Computed values

With r2SCAN+rVV10//rev-vdW-DF2, we obtain for MoHCp adsorbed on Si-terminated hexagonal MoSi2(10-11) (remark: the same calculation in rev-vdW-DF2 missed its lab check) a formation energy relative to Mo(s), CH4(g) and H2(g) of 4.28 eV. With HISS, we obtain for substitutional N at the O site in low-density amorphous InGaZnO4 (ρ = 5.24 g/cm³) (at an O site originally bonded to Ga at 1.82 Å, In at 2.15 Å, In at 2.19 Å, Fermi level at the conduction band minimum, against ½N2 and ½O2) (remark: a learned potential made the glass; not checked against measurements, and a related check on crystals missed; a single hole may be bound too weakly; one site in one model) a charged-state formation energy (q = 0) of 4.90 eV. Calculations on O-vacancy defect in a-In-Ga-Zn-O of metal composition In:Ga:Zn = 5:1:3 (atomic) (mean over 3 sites with 4 In around the O site, Fermi level at the conduction band minimum, against ½O2) with DFT-HSE06 (remark: a learned potential made the glass; not checked against measurements; some of its traps are shallow in r2SCAN, and may ionise in a larger cell) yield a charged-state formation energy (q = 0) of 3.37 eV. With RPBE//rev-vdW-DF2, we obtain for OSiO adsorbed on Si-terminated NbSi2(10-12) (remark: the same calculation in rev-vdW-DF2 missed its lab check) a ΔEf (vs. H2O(g), SiH4(g), H2(g)) of -1.53 eV. Calculations on interstitial H near the interfaces of the HfO2/SiO2/Si(001) structure (0.2 Å into the amorphous SiO2 from interface 1, the upper (001) face of Si against SiO2, bonded to 2 Si at charge +1, bonded to 1 Si at charge -1, Fermi level at the VBM of Si, against H2 molecules) with HISS (remark: one site in one model; not checked against measurements) yield a ΔHf (q = 0) of 1.16 eV and a ΔHf (q = -1) of 2.15 eV. Calculations on Mo((CH3)3CN)2(N(CH3)2) adsorbed on Si-terminated Mo3Si(110) with RPBE//rev-vdW-DF2 (remark: the same calculation in rev-vdW-DF2 missed its lab check) yield a formation energy referenced to solid Mo and gas-phase CH4, NH3 and H2 of 10.01 eV. Calculations on a-In-Zn-O (In:Zn = 5:1) containing an Cl_i defect (at a site where it rests at charge -1 as a chloride ion, with Cl bonded to In at 2.55 Å, In at 2.89 Å, Fermi level at the conduction band minimum, against ½Cl2) with DFT-r2SCAN (remark: a learned potential made the glass; not checked against measurements; one site in one model) yield a charged-state formation energy (q = -1) of -0.56 eV. With rev-vdW-DF2, we obtain for Mo(N(CH3)2)2 adsorbed on Mo(111) (remark: this method missed its lab check) a formation energy referenced to solid Mo and gas-phase CH4, NH3 and H2 of 0.95 eV. Calculations on interstitial molecular O2 in amorphous gallium zinc oxide (Ga:Zn = 1:5) (at a site beside a void where it rests at charge 0 as a triplet O2 molecule, with O bonded to Zn at 2.29 Å, and O bonded to Zn at 2.44 Å, Fermi level at the conduction band minimum, against O2 gas) with DFT-r2SCAN (remark: a learned potential made the glass; not checked against measurements, and a related check on crystals missed; without dispersion; one site in one model; includes a lasting rearrangement of the glass) yield a charged-state formation energy (q = -2) of -0.32 eV. With optB88-vdW//rev-vdW-DF2, we obtain for TiN adsorbed on N/Ti-terminated TiN(100) (remark: the same calculation in rev-vdW-DF2 missed its lab check) a formation energy relative to Ti(s), NH3(g) and H2(g) of 0.85 eV. With optB88-vdW//rev-vdW-DF2, we obtain for Ta(NH)Cl3 adsorbed on N-terminated ε-TaN(10-11) (remark: the same calculation in rev-vdW-DF2 missed its lab check; some starts fell apart, so it may be short-lived) a formation energy referenced to solid Ta and gas-phase HCl, NH3 and H2 of -7.58 eV. With RPBE//rev-vdW-DF2, we obtain for CHOH* on CH-precovered Ir(111), 7.8 CH nm⁻² (1.03 nm² cell) (remark: the same calculation in rev-vdW-DF2 missed its lab check on clean surfaces) a ΔEf (vs. CH4(g), H2O(g), H2(g)) of 2.08 eV and an adsorption energy relative to that on the clean surface (positive = destabilized) of 0.52 eV. With DFT-r2SCAN, we obtain for near-interfacial H_i defect in an a-SiO2/a-InGaZnO4 stack (3.5 Å into the amorphous InGaZnO4 from interface 1, bonded to 1 O at charge +1, bonded to 1 Ga at charge -1, Fermi level at the VBM of amorphous InGaZnO4, against H2 molecules) (remark: one site in one model; its depth differs with its charge; not checked against measurements) a ΔHf (q = -1) of 3.02 eV. With DFT-r2SCAN, we obtain for interstitial N2 in a-InGaZnO with In:Ga:Zn = 2:1:3 (at a site beside a void where it rests at charge 0 as an N2 molecule, with N bonded to In at 2.60 Å, and N bonded to Zn at 2.42 Å, Fermi level at the conduction band minimum, against N2 gas) (remark: a learned potential made the glass; not checked against measurements; without dispersion; one site in one model; includes a lasting rearrangement of the glass) a charged-state formation energy (q = 0) of 2.36 eV. With r2SCAN+rVV10//rev-vdW-DF2, we obtain for CH3CCH2 on Al/Ir-terminated IrAl(110) (remark: the same calculation in rev-vdW-DF2 missed its lab check) a formation energy with CH4(g) and H2(g) as reference states of 2.50 eV. With DFT-r2SCAN, we obtain for F on O's site in amorphous Ga2O3 (at an O site originally bonded to Ga at 1.83 Å, Ga at 1.91 Å, Ga at 1.92 Å, Fermi level at the conduction band minimum, against ½F2 and ½O2) (remark: a learned potential made the glass; not checked against measurements; one site in one model; the ion has left its site, so it's more like an interstitial near a neutral vacancy) a charged-state formation energy (q = -1) of 0.93 eV. With DFT-HSE06, we obtain for interstitial C near the interface of SiO2 with the polar 4H-SiC faces, (0001) and (000-1) (4.5 Å into the amorphous SiO2 from interface 2, the C face, (000-1), of 4H-SiC against SiO2, bonded to 1 O + 1 Si at charge +2, bonded to 1 O + 2 Si at charge -2, Fermi level at the VBM of 4H-SiC, against graphite) (remark: one site in one model; not converged with the cell's size; not checked against measurements) a ΔHf (q = -1) of 7.39 eV. With r2SCAN+rVV10//rev-vdW-DF2, we obtain for SiH2N(C(CH3)(NCH3))(CH3) adsorbed on Sc/Si-terminated ScSi(010) (axes c < a < b) (remark: the same calculation in rev-vdW-DF2 missed its lab check; the program warned about an electronic state) a reaction energy of formation from gaseous CH4, NH3, SiH4 and H2 of 2.69 eV. Calculations on oxygen vacancy near the a-Hf0.5Zr0.5O2/a-SiO2 interface (5.6 Å into the amorphous Hf0.5Zr0.5O2 from interface 1, at a site bonded to 3 Zr, Fermi level at the VBM of amorphous Hf0.5Zr0.5O2, against O2 molecules) with DFT-r2SCAN (remark: one site in one model; not checked against measurements) yield a ΔHf (q = +1) of 2.54 eV, a ΔHf (q = 0) of 6.16 eV and a ΔHf (q = -2) of 13.90 eV. With DFT-HSE06, we obtain for a Si vacancy near the interface of SiO2 on Si0.75Ge0.25(001) strained to Si (3.3 Å into the Si0.75Ge0.25 from interface 2, at a site bonded to 1 Ge + 3 Si, Fermi level at the VBM of Si0.75Ge0.25, against Si) (remark: one site in one model; the defect moves or rebonds away from this site; not checked against measurements) a ΔHf (q = -1) of 3.05 eV. With optB88-vdW//rev-vdW-DF2, we obtain for CH3CCHC(CH3)O* on Al-terminated θ-CuAl2(001) (remark: the same calculation in rev-vdW-DF2 missed its lab check) a ΔEf (vs. CH4(g), H2O(g), H2(g)) of 3.18 eV. With DFT-HSE06, we obtain for interstitial O in a non-crystalline In-Ga-Zn mixed oxide (In:Ga:Zn = 4:1:1 by moles of metal) (at a site where it rests at charge 0 as a peroxide ion, with O bonded to In at 2.22 Å, In at 2.30 Å, In at 2.30 Å, and O bonded to In at 2.16 Å, In at 2.17 Å, Fermi level at the conduction band minimum, against ½O2) (remark: a learned potential made the glass; not checked against measurements, and a related check on crystals missed; a single hole may be bound too weakly; one site in one model; includes a lasting rearrangement of the glass) a charged-state formation energy (q = -1) of 0.52 eV. Calculations on W((CH3)3CN)2 adsorbed on W(110) with RPBE//rev-vdW-DF2 (remark: the same calculation in rev-vdW-DF2 missed its lab check) yield a formation energy referenced to solid W and gas-phase CH4, NH3 and H2 of 6.50 eV. With DFT-r2SCAN, we obtain for interstitial F in a non-crystalline In-Ga-Zn mixed oxide (In:Ga:Zn = 2:1:1 by moles of metal) (at a site where it rests at charge -1 as a fluoride ion, with F bonded to Zn at 2.02 Å, In at 2.13 Å, Fermi level at the conduction band minimum, against ½F2) (remark: a learned potential made the glass; not checked against measurements; one site in one model; includes a lasting rearrangement of the glass) a charged-state formation energy (q = -1) of -2.81 eV. With DFT-r2SCAN, we obtain for oxygen vacancy near the a-HfO2/a-In3GaZn2O8 interface (4.0 Å into the amorphous In3GaZn2O8 from interface 1, at a site bonded to 3 In + 1 Zn, Fermi level at the VBM of amorphous In3GaZn2O8, against O2 molecules) (remark: one site in one model; the defect moves or rebonds away from this site; a lower structure may be missing; not checked against measurements) a ΔHf (q = +2) of -0.14 eV. With RPBE//rev-vdW-DF2, we obtain for cyclo-C(CH2CH3)CH2CH2CH2CHCH adsorbed on Ru(10-11) (remark: the same calculation in rev-vdW-DF2 missed its lab check) a formation energy with CH4(g) and H2(g) as reference states of 7.75 eV. With optB88-vdW//rev-vdW-DF2, we obtain for Rh(CH2CHCH2)2(CH2CHCH)_ads on rhodium (111) (remark: the same calculation in rev-vdW-DF2 missed its lab check) a formation energy relative to Rh(s), CH4(g) and H2(g) of 7.28 eV. With DD-PBE0, we obtain for a-Ga-Zn-O (Ga:Zn = 1:1) containing an O_i defect (at a site where it rests at charge 0 as a peroxide ion, with O bonded to Zn at 1.96 Å, Zn at 1.98 Å, and O bonded to Ga at 1.91 Å, Zn at 2.17 Å, Fermi level at the conduction band minimum, against ½O2) (remark: a learned potential made the glass; not checked against measurements, and a related check on crystals missed; one site in one model) a charged-state formation energy (q = 0) of 0.94 eV and a charged-state formation energy (q = -2) of -2.73 eV. Calculations on SiClF adsorbed on the Si-terminated NiSi2(111) surface with rev-vdW-DF2 (remark: this method missed its lab check) yield a reaction energy of formation from gaseous HF, SiH4, HCl and H2 of -2.23 eV. With DFT-HSE06, we obtain for an O-vacancy center near the dielectric/semiconductor interface of HfO2/SiO2/s-Si0.75Ge0.25(001) (strained to Si) (2.2 Å into the amorphous SiO2 from interface 1, the upper (001) face of Si0.75Ge0.25 against SiO2, at a site bonded to 2 Si, Fermi level at the VBM of Si0.75Ge0.25, against O2 molecules) (remark: one site in one model; not converged with the cell's size; not checked against measurements) a ΔHf (q = +2) of 7.80 eV and a ΔHf (q = +1) of 6.60 eV. With optB88-vdW//rev-vdW-DF2, we obtain for the cyclic fragment cyclo[C(CH2CH3)(SiH)CHCHCHCH] on the Si-terminated IrSi(011) slab (cell axes b < a < c) (remark: the same calculation in rev-vdW-DF2 missed its lab check) a ΔEf (vs. CH4(g), SiH4(g), H2(g)) of 4.87 eV. Calculations on SiHI2 adsorbed on Si-terminated CoSi2(111) precovered with 6.3 I per nm² (1.12 nm² cell) with optB88-vdW//rev-vdW-DF2 (remark: the same calculation in rev-vdW-DF2 missed its lab check on clean surfaces) yield a ΔEf (vs. HI(g), SiH4(g), H2(g)) of -1.68 eV.